First-principles data

Task: estimate the LDA result for SrCaHf2Sb4 (P2/m) (remark: doubtful: it includes the strain energy of another functional's geometry).
Answer: energy of mixing from CaHfSb2 and SrHfSb2 in the R-3m structure 6.002 meV/atom